Computed values

Within r²SCAN, TiYNaO4 (Pbcm, #57) is found to have an enthalpy of formation of -3.27 eV per atom.

Within r²SCAN+U, CaCu2O4 (I41/a) is found to have a ρ of 5.02 g cm⁻³ and an E_hull (compound itself excluded from the hull) of -44 meV per atom.

Lu2BaTe4 (Pnma, #62) was studied in HSE06, where its computed energy gap equals 1.33 eV.

Within r²SCAN, MoLiO2 (P-1, #2) is found to have a modulus of rigidity of 101 GPa and a Young's modulus (Y) of 251 GPa.

Within G0W0@r²SCAN, before the exciton, gallium orthoniobate (GaNbO4) (C2/m, #12) is found to have a computed E_g (G0W0, no excitonic correction) of 5.72 eV.

Within G0W0@r²SCAN, Mg3SeS2 (P-3m1) (start: r²SCAN, carriers: holes) (remark: or more) is found to have a m_h* (G0W0, heaviest direction) of 50 m_0.

Ga3Tb (P63/mmc, #194) was studied in r²SCAN, where its mean E_vac for a set of vacancies equals 1.15 eV.

AlNb6Sb (Pm-3, #200) was studied in r²SCAN, where its average volume per atom equals 17.9 Å³ per atom.

Within HSE06, Fe5P4O16 (P-1, #2) is found to have a computed min. direct gap of 0.90 eV.

MoEr2O6 (C2/c, #15) was studied in HSE06 (remark: 4f levels left out), where its computed energy gap equals 3.53 eV.

The (210) surface of Ba2YbTaO6 (Fm-3m) was studied in r²SCAN+rVV10, where its surface energy per unit area equals 1.54 J m⁻².

Within HSE06 with spin-orbit coupling where it matters, at 300 K, chalcopyrite BeSiAs2 (I-42d, #122) is found to have a valence-band DOS effective mass m_d* from HSE06 of 0.61 m_0.